According to HSE06 ΔSCF on r2SCAN+rVV10 geometries, a C atom (in C4H10GaO3; bonded to 2 H, O and C) of the adsorbed product of the step O-GaEt2* + O3 → O-GaEt(OOOEt)* (earlier: GaEt3 binds at O-H and loses Et as C2H6) on α-cristobalite SiO₂(101) with 4.9 Q³ silanols/nm² (coverage 0.61 per nm²) (remark: not checked against measurements; the product may have lower forms) has a core-level C 1s binding-energy shift (relative to C bonded to 3 H and C in gaseous GaEt3) of 1.11 eV. According to GGA-PBEsol, the band of the Hf-Cl stretch of Cl bonded to Hf (mixed with the Hf-O stretch of OH bonded to two Hf; one mode per cell) at the reacting site before the step O-H* + (O)2HfCl2* → (O)3HfCl* + HCl (earlier: HfCl4 binds at O-H and loses Cl as HCl, then the grafted group loses Cl as HCl to another O-H; one surface proton had also moved) on hydroxylated m-HfO₂(001) with 7.6 bridging OH/nm² (1.1 nm² cell) (remark: such values missed their lab check in r2SCAN+rVV10; less sure, as it couples to atoms that were held) has a harmonic wavenumber of 366 cm-1. At the r²SCAN level, an iridium interstitial in alpha-Al₂O₃ (charge +3, atom: Ir with 6 O at 1.98 to 2.08 Å and 2 Al at 2.26 to 2.56 Å, part of the defect) (remark: metastable, as the same atoms form a lower defect) shows a Bader charge of Ir (ground state) of 1.14 e. At the GGA-PBEsol level, the band of the C-O stretch of O bonded to C and two Mo (the higher in wavenumber of 2 such; one mode per cell) at the reacting site after the step CoCp(CO)2 → Co(C5H5)(CO)* + CO* on adsorbate-free Mo(110) (1.1 nm² cell) (remark: such values missed their lab check in r2SCAN+rVV10; the product may have lower forms) shows a harmonic wavenumber of 1347 cm-1.